Stillinger-Weber (force field) gives CdZn3Se4 (R3m, No. 160) (under 3 GPa) a lowest optical phonon frequency at Γ (imaginary shown as negative) of 50.89 cm^-1. optB86b-vdW predicts that Sr2Ag2PAs (P-6m2, No. 187) has a lowest optical phonon frequency at Γ (imaginary shown as negative) of 58.03 cm^-1. Stillinger-Weber (force field) gives Cd3Zn2Se2Te3 (Imm2) a cell volume per atom of 29.1 Å³/atom. DFT (PBEsol) gives MgScInSi (Pmmm, No. 47) (remark: without LO-TO splitting) a highest optical phonon frequency at Γ of 295 cm^-1. HSE06+D3(BJ) predicts that NbReSSe3 (P3m1, No. 156) has a computed band gap of 0.00 eV. TM predicts that InBAl3Sb5 (Imm2, No. 44) (remark: doubtful: it includes the strain energy of another functional's geometry) has a formation enthalpy of 0.17 eV per atom. DFT-LDA gives HfNb2N (P4/nmm) (+1% biaxial strain in the (001) plane) a computed band gap of 0.00 eV. r²SCAN+D3(BJ) predicts that Ca2AuAs (Fm-3m) has a cell volume per atom of 23.1 Å³/atom. DFT (PBEsol) predicts that Ga3In2N4Sb (Cm, No. 8) (remark: without LO-TO splitting) has a highest optical phonon frequency at Γ of 604 cm^-1. r2SCAN meta-GGA predicts that Sr2As2O2Te2Se (C2/m, No. 12) has a formation enthalpy of -1.49 eV per atom. AM05 gives GaAl4As5 (Cm, No. 8) a computed band gap of 1.41 eV. M06-2X predicts that NaBiSSe (R3m, No. 160) has a computed min. direct gap of 4.550 eV. vdW-DF-cx predicts that Al4N3P (Pm, No. 6) has a computed band gap of 0.56 eV. r²SCAN+D4 predicts that CaCdSi (Cmcm, No. 63) has an electronic density of states near the Fermi level (within about 0.4 eV) of 0.162 states/eV per atom. r2SCAN meta-GGA predicts that Au2HgGeTe4 (I-42m, No. 121) (fixed Au2HgSiTe4 cell) (remark: without LO-TO splitting) has a highest optical phonon frequency at Γ of 213 cm^-1. DFT (PBEsol) predicts that Ca2TaNO3 (Cmcm, No. 63) has a formation enthalpy of -2.62 eV per atom. HSE06 hybrid DFT gives BaAs2B2O7 (R32, No. 155) a computed min. direct gap of 5.426 eV. r2SCAN meta-GGA gives NaLiBe2As2 (P-3m1, No. 164) a cell volume per atom of 17.1 Å³/atom. SOGGA gives ScZrRuPt (F-43m) (remark: without LO-TO splitting) a highest optical phonon frequency at Γ of 252 cm^-1. r2SCAN meta-GGA predicts that Ag2CaCl4 (C2/m, No. 12) has a formation enthalpy of -1.52 eV per atom. In the lab, unstrained Co2MnGa (L21, Fm-3m) shows an ordered moment of 3 μB (for Mn). HSE06 hybrid DFT predicts that Heusler Co2MnGa (under uniaxial strain of +0.8% in the [110] direction) has an electronic density of states near the Fermi level (within about 0.2 eV) of 0.273 states/eV per atom, a spin polarization around the Fermi energy of -9.05 % and a maximum spin magnetic moment on a single atom of 4.003 μB. EAM (force field) gives Ta2Co (I4/mcm, No. 140) ((110)-plane biaxial strain: +1%) a lowest optical phonon frequency at Γ (imaginary shown as negative) of 63.16 cm^-1. r2SCAN meta-GGA gives MgBeSi2P4 (I-4) a reciprocal of the direction-averaged inverse hole effective mass of 0.401 m_0. PBEsol+D3 predicts that CdMg2Te3 (Cc, No. 9) has a cell volume per atom of 33.1 Å³/atom.